Calculated properties

r2SCAN+rVV10 predicts that one Sn adatom on a Si(111) surface whose top Si atoms each carry one CH₃ (adsorption only, no surface reaction) (remark: this method missed its lab check) has an energy gain on adsorption of an isolated atom, E(slab) + E(free atom) − E(adatom/slab) of 0.42 eV.

PBEsol gives a single Re adatom on 4H-SiC(0001), with one H on each top Si atom (including any reaction with the surface) (remark: the same calculation in r2SCAN+rVV10 missed its lab check; it reacts with the surface, and a lower structure may well be missing) an energy gain on adsorption of an isolated atom, E(slab) + E(free atom) − E(adatom/slab) of 4.18 eV.

PBEsol predicts that a single Re adatom on α-cristobalite SiO2(101) with 4.9 single silanols per nm² (adsorption only, no surface reaction) (remark: the same calculation in r2SCAN+rVV10 missed its lab check; rests on an intact structure that is metastable against reacting with the surface) has an energy gain on adsorption of an isolated atom, E(slab) + E(free atom) − E(adatom/slab) of 0.35 eV.

r2SCAN+rVV10 gives a single Pd adatom on Al(111) (unreacted with the surface) (remark: this method missed its lab check) an energy gain on adsorption of an isolated atom, E(slab) + E(free atom) − E(adatom/slab) of 4.59 eV.

PBEsol predicts that a single Mn atom adsorbed on W(110) precovered with a (2×1) half monolayer of O in threefold hollows (surface reaction allowed) (remark: the same calculation in r2SCAN+rVV10 missed its lab check; it reacts with the surface, and a lower structure may well be missing) has an energy gain on adsorption of an isolated atom, E(slab) + E(free atom) − E(adatom/slab) of 3.12 eV.

PBEsol gives a Pd monomer on Rh(111) (adsorption only, no surface reaction) (remark: the same calculation in r2SCAN+rVV10 missed its lab check) an energy gain on adsorption of an isolated atom, E(slab) + E(free atom) − E(adatom/slab) of 3.72 eV.